[DFT (r2SCAN)] monoclinic AuZn5 [P21/m], (100) surface plane, 7.7 Å thick film: mean density of states in a window of roughly ±0.2 eV centred on EF = 0.343 states/eV per atom
[DFT (r2SCAN)] rhombohedral Ti4Ni3 [R-3], hafnium substitutional on titanium (site 1 of 3), site fraction 1/16: mean density of states in a window of roughly ±0.4 eV centred on EF = 1.199 states/eV per atom
[DFT (r2SCAN)] monoclinic KCaBrI2 [P21/m]: electron effective mass = 0.79 m₀
[vdW-DF2] monoclinic CuHgF5 [C2/m], aluminum substitutional on mercury, site fraction 1/4: net spin magnetization integrated over the cell = 1.032 Bohr magnetons, largest single-site spin moment (m_max) = 0.891 Bohr magnetons
[PET-OMat-S (machine-learned potential)] trigonal Mg5Pd [P31m], platinum substitutional on palladium, site fraction 1/12: substitution energy = -0.47 eV
[hybrid DFT (HSE06)] ordered GeS1.5Se0.5, 2D slab: calculated energy gap = 0.84 eV
[TM] tetragonal PdNiGe [P4/nmm]: mean density of states in a window of roughly ±0.4 eV centred on EF = 0.222 states/eV per atom
[DFT (PBEsol)] monoclinic CsTaSBr4 [C2]: B0 = 9 GPa
[GW (G0W0@HSE06)] monoclinic lanthanum niobate, phosphorus substitutional on oxygen (site 2 of 2), site fraction 1/16: calculated gap between the highest occupied and lowest unoccupied levels = 2.112 eV
[PET-OMAD-S (machine-learned potential)] MoWRu5Cu [Amm2]: mixing energy relative to W2Ru5Cu and Mo2Ru5Cu in the Amm2 structure = 0.576 meV per atom
[DFT (r2SCAN)] tetragonal Au5Zn4Al [P4/mmm], (110) surface plane, 8.9 Å thick film: vacuum work function = 4.76 eV
[HISS] monoclinic MnCoO4 [C2/m], 2D slab, 1-layer: net spin moment = 0.67 Bohr magnetons per atom
[DFT (r2SCAN)] rhombohedral CsCdN3O6 [R3], neutral missing nitrogen atom, 33-atom supercell, referenced to the pure elements: ΔEf = 1.27 eV
[DD-RSH-CAM] orthorhombic MgCaO2 [Pmmn]: calculated energy gap = 7.43 eV
[hybrid DFT (HSE06)] tetragonal Cu5Zn2Al [I4/mmm], (100) surface plane, 5.6 Å thick film: vacuum work function = 4.36 eV
[DFT (r2SCAN)] V2OF4 [P-1], Sn substituting for V, 1 in 8: net spin magnetization integrated over the cell = 13 Bohr magnetons, largest single-site spin moment (m_max) = 1.878 Bohr magnetons
[r²SCAN+D3(BJ)] rhombohedral VB3 [R-3m], (11-20) surface plane, 4.4 Å thick film: specific surface energy = 3.65 J m-2
[RS-DDH] chalcopyrite CuBSe2, bismuth substitutional on copper, site fraction 1/10: calculated largest Eg near the Fermi energy = 1.129 eV, calculated gap between the highest occupied and lowest unoccupied levels = 0.704 eV
[DFT (r2SCAN)] fergusonite-type yttrium orthovanadate, sodium substitutional on yttrium, site fraction 1/4: calculated gap between the highest occupied and lowest unoccupied levels = 0.000 eV
[DFT (r2SCAN)] tetragonal Ga2Se2Te [I41md], hafnium substitutional on gallium, site fraction 1/12: unit-cell edge length a = 7.397 Å, lattice parameter c = 10.88 Å, ⟨d⟩ from the doped site to its 4 NNs = 2.584 Å, volume change per atom = 2.174 %
[DFT (PBEsol)] Cs2CuMnI6 [I4/mmm]: C44 = 6.85 GPa, ω_max(Γ) of the simulation cell = 222.6 cm-1, largest single-site spin moment (m_max) = 3.918 Bohr magnetons, ν_VRH = 0.251, polycrystalline longitudinal sound velocity = 2.134 km s⁻¹, transverse sound velocity vt of the polycrystalline aggregate = 1.231 km s⁻¹
[DFT (r2SCAN)] tetragonal PdFeOTe [P4/nmm], (100) surface plane, 7.7 Å thick film: calculated energy gap = 0.00 eV
[DFT (PBEsol)] monoclinic Hf2CuGe [P21/m], (001) surface plane, 14.0 Å thick film: mean nearest-neighbor separation = 2.528 Å, separation of the film's two opposite outermost atomic planes = 11.96 Å, smallest interatomic separation = 2.401 Å
[HISS+SOC] monoclinic Pb2Sn2HgS5 [Cm], (010) surface plane, 8.3 Å thick film: electron affinity = 3.37 eV